DFT results

Calculations on MnPu<sub>2</sub>Se<sub>6</sub>Tl<sub>3</sub> [C2/m, no. 12] with r²SCAN+rVV10 yield a states at the Fermi level of 0.27 per eV per atom.
Calculations on Ag<sub>2</sub>Ge<sub>3</sub>Li<sub>3</sub> [Pn-3m, no. 224] with r2SCAN meta-GGA yield a states at the Fermi level of 0.18 per eV per atom.
With r2SCAN meta-GGA, we obtain for YMgZnIn [F-43m] a states at the Fermi level of 0.25 per eV per atom.
With r2SCAN meta-GGA, we obtain for Cu<sub>15</sub>Ni<sub>2</sub>Sr<sub>2</sub> [R-3m, no. 166] a states at the Fermi level of 0.39 per eV per atom.